Q: What does r2SCAN+rVV10 give for a free-standing (101) film of 8 cation layers cut from polar orthorhombic (Pca21) ZrO2 (polar axis c, with 3 × (O replaced by 2 F) on each face per 37 Å² cell) (remark: not checked against measurements; it may have no barrier to the lower form; only metastable)?
A: The spacing between cation layers 7 and 8 (counted from the polarization's positive face) is 1.877 Å.

Task: estimate the r2SCAN+rVV10 result for a free-standing (011) film of 8 cation layers cut from polar orthorhombic (Pca21) HfO2 (polar axis c, 1×2 cell, with 3 × (F⁻ added on the positive face and O replaced by F on the negative face) per 74 Å² cell) (remark: not checked against measurements; it may have no barrier to the lower form; only metastable).
Answer: spacing between cation layers 7 and 8 (counted from the polarization's positive face) 1.670 Å

Q: What does r2SCAN+rVV10 give for a free-standing (011) slab of polar orthorhombic (Pca21) Hf0.5Zr0.5O2 with 8 cation layers (polar axis c, Hf and Zr in alternate planes, at -3% biaxial strain, bare, faces named by its polarization as cut) (remark: not checked against measurements; the film left that phase as it relaxed, and what it became depends on the search)?
A: The spacing between cation layers 7 and 8 (counted from the polarization's positive face) is 1.231 Å.

Q: What does r2SCAN+rVV10 give for a free-standing (110) film of 10 cation layers cut from rock salt (Fm-3m) MgO (2×2 cell, with 3 H2O taken up on each face per 50 Å² cell) (remark: not checked against measurements; sensitive to the arrangement of H)?
A: The spacing between cation layers 7 and 8 (counted from the face with the higher vacuum level) is 1.489 Å, the spacing between cation layers 8 and 9 (counted from the face with the higher vacuum level) is 1.465 Å and the spacing between cation layers 9 and 10 (counted from the face with the higher vacuum level) is 1.524 Å.